Calculated properties

* PdF2 (Pa-3): HSE06 electronic contribution to the dielectric constant 3.54, refractive index 1.88, birefringence magnitude 0.000, reflectivity below the band gap 0.093, electronic contribution to the polarizability 4.14 Å³ per formula unit
* rhombohedral SrZrN2 (R-3m, No. 166), p-type conduction: r2SCAN + SOC (remark: The undoped crystal's own electrons and holes change the coefficient by 10 μV/K or more up to 10¹⁸ per cm³ at 600 K and up to 10¹⁹ at 900 K, and the second set's often at heavier doping and lower temperature too. Those values, of which some even have their sign reversed, hang on the gap, and on giving electrons and holes the same relaxation time. r2SCAN usually makes a gap too narrow. HSE06 gives these bands a gap of 1.15 eV) (S²σ/τ)_max at T = 300 K subject to abs(S) ≥ 100 μV/K 6.6 ×10¹⁰ W/(m K² s)
* tetragonal Hf2ON2 (I4/mmm, No. 139): r2SCAN temperature coefficient of the conduction band edge at 300 K (fixed lattice) -0.10 meV/K, conduction band edge shift due to zero-point motion in a fixed cell -103 meV, phonon-induced CBM shift at T = 300 K in a fixed cell -116 meV
* C36 ScFe2 (P63/mmc): r2SCAN root-mean-square displacement of Sc along one axis at 298 K 0.073 Å, root-mean-square displacement of Fe along one axis at 298 K 0.070 Å
* SrNiIn4 (Cmcm): r2SCAN average Sr vibrational frequency ωav 112 cm⁻¹, average Ni vibrational frequency ωav 156 cm⁻¹, average In vibrational frequency ωav 96 cm⁻¹
* monoclinic CaBe(PO4)F (P21/c, No. 14), at T = 600 K: r2SCAN phonon frequency at 50% of cumulative κ_lat (grain size 100 nm) 94 cm⁻¹, phonon frequency at 90% of cumulative κ_lat (grain size 100 nm) 496 cm⁻¹
* double perovskite Bi2FeCrO6: r2SCAN+U specific heat cv at 298 K 0.325 J/(g K)
* hexagonal NbFe6Ge6 (P6/mmm, No. 191): r2SCAN percent a-axis strain at 1% volumetric strain 0.33, linear strain along c (%) per 1% increase in volume 0.33